Mn3ZnC (Pm-3m): calculated and measured properties

Net moment. Measurements give 0.942 μB (saturation moment per atom, cubic perovskite, ferromagnetic cubic phase, extrapolated from 231 K), 0.6 μB (saturation moment per atom, perovskite) and 0.948 μB (saturation moment per atom, perovskite, printed per Mn atom). Calculations give 1.897 μB/atom with MS-B86bl, 1.11 μB/atom with DFT (PBEsol), 2.258 μB/atom with HISS, 1.413 μB/atom with LDA (VWN), 1.833 μB/atom with LAK, 0.814 μB/atom with DFT (LDA), 1.959 μB/atom with DFT (r2SCAN), 1.436 μB/atom with vdW-DF-C09, 2.011 μB/atom with mBEEF, 1.418 μB/atom with BLYP, 1.962 μB/atom with r2SCAN+SOC, 2.202 μB/atom with hybrid DFT (HSE06), 1.134 μB/atom with PW91 and 1.424 μB/atom with WC.

Lattice constant a. Measurements give 3.93 Å (perovskite). Calculations give 3.783 Å with DFT (PBEsol) and 3.97 Å with DFT (r2SCAN).